Calculated properties

Task: estimate the HSE06 result for Zr2Ge (P4/nmm).
Answer: average DOS within approximately ±0.2 eV of the Fermi level 0.542 states/eV per atom

Q: What does HSEsol give for the (110) surface of GaSn2Sb (I-42d) (4.5 Å film)?
A: The average DOS within approximately ±0.2 eV of the Fermi level is 0.320 states/eV per atom.

Task: estimate the PBEsol result for the Sc2MnRh3(010) surface (Cmmm) (d_slab = 19.7 Å).
Answer: average DOS within approximately ±0.2 eV of the Fermi level 0.488 states/eV per atom, degree of spin polarisation around EF 15.78 % and maximum site-projected spin moment 3.776 μB

Task: estimate the LDA result for the Ta4MoCr(110) surface (P4/mmm) (d_slab = 11.2 Å).
Answer: average DOS within approximately ±0.2 eV of the Fermi level 0.969 states/eV per atom

Task: estimate the vdW-DF3-opt1 result for a (11-20) film of PtAu3 (about 7 Å thick ({110} on the underlying cubic axes)) (remark: doubtful).
Answer: average DOS within approximately ±0.2 eV of the Fermi level 0.505 states/eV per atom

Task: estimate the WC result for the RhCo4Pt3(010) surface (C2/m) (d_slab = 6.6 Å).
Answer: average DOS within approximately ±0.2 eV of the Fermi level 1.321 states/eV per atom, degree of spin polarisation around EF -50.79 % and maximum site-projected spin moment 2.105 μB

Task: estimate the HSE06 result for the Mg4Sn3(100) surface (Immm) (d_slab = 8.1 Å).
Answer: average DOS within approximately ±0.2 eV of the Fermi level 0.380 states/eV per atom

Task: estimate the LDA result for the (11-20) surface of Y4CuZn2Ga (R-3m) (7.4 Å film).
Answer: average DOS within approximately ±0.2 eV of the Fermi level 0.908 states/eV per atom

Task: estimate the HSE06 result for the (110) surface of LaAuIn (Pnma) (8.1 Å film).
Answer: average DOS within approximately ±0.2 eV of the Fermi level 0.396 states/eV per atom

Q: What does HSE06 give for the (11-20) surface of BaAgSi (P63/mmc) (6.6 Å film)?
A: The average DOS within approximately ±0.2 eV of the Fermi level is 0.502 states/eV per atom.

Task: estimate the r2SCAN result for Y3PSe2 (P-3m1).
Answer: average DOS within approximately ±0.2 eV of the Fermi level 0.381 states/eV per atom

Q: What does mTASK give for the (101) surface of LaYAu4 (P4/mmm) (10.4 Å film)?
A: The average DOS within approximately ±0.2 eV of the Fermi level is 0.382 states/eV per atom.

Q: What does r2SCAN give for the Ti3Ru(100) surface (Immm) (d_slab = 9.2 Å)?
A: The average DOS within approximately ±0.2 eV of the Fermi level is 1.253 states/eV per atom.

Task: estimate the PBEsol result for the Ti3Pt5(110) surface (P4/mmm) (d_slab = 11.7 Å).
Answer: average DOS within approximately ±0.2 eV of the Fermi level 0.673 states/eV per atom

Task: estimate the vdW-DF3-opt1 result for the Pt2AuZn7(11-20) surface (P3m1) (d_slab = 6.4 Å) (remark: doubtful).
Answer: average DOS within approximately ±0.2 eV of the Fermi level 0.415 states/eV per atom

Q: What does r2SCAN give for the Ca2Ni(010) surface (Pnma) (d_slab = 9.9 Å)?
A: The average DOS within approximately ±0.2 eV of the Fermi level is 0.844 states/eV per atom.

Task: estimate the TM result for SrMgPtGa2 (Imm2).
Answer: average DOS within approximately ±0.2 eV of the Fermi level 0.542 states/eV per atom

Q: What does PBEsol give for the ZrTiAs(100) surface (I4/mmm) (d_slab = 3.7 Å)?
A: The average DOS within approximately ±0.2 eV of the Fermi level is 1.435 states/eV per atom.

Q: What does r2SCAN+SOC give for the HfIn2(010) surface (Cmmm) (d_slab = 6.7 Å) (remark: doubtful)?
A: The average DOS within approximately ±0.2 eV of the Fermi level is 0.472 states/eV per atom.

Task: estimate the HSE06 result for the SrAuCuSi2(100) surface (I-4m2) (d_slab = 6.4 Å) (remark: doubtful).
Answer: average DOS within approximately ±0.2 eV of the Fermi level 0.278 states/eV per atom

Task: estimate the r2SCAN result for ScMoO2 (R-3m).
Answer: average DOS within approximately ±0.2 eV of the Fermi level 0.472 states/eV per atom and average band velocity magnitude at EF 4.709 10⁵ m/s

Task: estimate the LDA result for the Pd3Cu(0001) surface (P63/mmc) (d_slab = 6.7 Å) (remark: doubtful).
Answer: average DOS within approximately ±0.2 eV of the Fermi level 1.466 states/eV per atom

Task: estimate the PBEsol result for the (10-11) surface of ZrMn6Ge6 (P6/mmm) (11.5 Å film).
Answer: average DOS within approximately ±0.2 eV of the Fermi level 0.585 states/eV per atom, degree of spin polarisation around EF 3.18 % and maximum site-projected spin moment 2.793 μB

Task: estimate the r2SCAN result for a (001) film of Ir2O2F3 (about 11 Å thick (on the ordered crystal's own axes)) (remark: doubtful: the cells may be in different spin or electronic states, so their differences needn't come from the stated change).
Answer: average DOS within approximately ±0.2 eV of the Fermi level 0.586 states/eV per atom

Task: estimate the PBEsol result for the uranium oxyselenide(100) surface (P4/nmm) (d_slab = 3.8 Å) (remark: doubtful).
Answer: average DOS within approximately ±0.2 eV of the Fermi level 1.931 states/eV per atom and degree of spin polarisation around EF 100 %

Task: estimate the r2SCAN result for Ta3TiC4 (R-3m).
Answer: average DOS within approximately ±0.2 eV of the Fermi level 0.287 states/eV per atom

Q: What does vdW-DF-cx give for the HfIrCoAl(110) surface (F-43m) (d_slab = 8.7 Å)?
A: The average DOS within approximately ±0.2 eV of the Fermi level is 0.594 states/eV per atom and the maximum site-projected spin moment is 0.001 μB.

Task: estimate the rMS-RPBEl result for the LaCuCoP2(100) surface (I-4m2) (d_slab = 5.9 Å).
Answer: average DOS within approximately ±0.2 eV of the Fermi level 0.528 states/eV per atom, degree of spin polarisation around EF -24.35 % and maximum site-projected spin moment 1.256 μB

Task: estimate the PBEsol result for the TaNbNi(100) surface (Fddd) (d_slab = 5.0 Å).
Answer: average DOS within approximately ±0.2 eV of the Fermi level 1.279 states/eV per atom

Task: estimate the r2SCAN result for W2MoGe3Si3 (I4mm).
Answer: average DOS within approximately ±0.2 eV of the Fermi level 0.101 states/eV per atom, Voigt–Reuss–Hill shear modulus 177.7 GPa, Young's modulus (Voigt–Reuss–Hill average) 413.4 GPa, ν (Hill average) 0.163, longitudinal sound speed in the polycrystalline material 6.666 km s⁻¹ and transverse acoustic velocity vT in polycrystalline form 4.229 km s⁻¹

Q: What does PBEsol give for the (100) surface of CoTi2Ge2 (P4/mbm) (9.1 Å film)?
A: The average DOS within approximately ±0.2 eV of the Fermi level is 0.582 states/eV per atom.

Task: estimate the r2SCAN+D3(BJ) result for the SrPdZnGa2(100) surface (I-4m2) (d_slab = 8.7 Å) (remark: doubtful).
Answer: average DOS within approximately ±0.2 eV of the Fermi level 0.539 states/eV per atom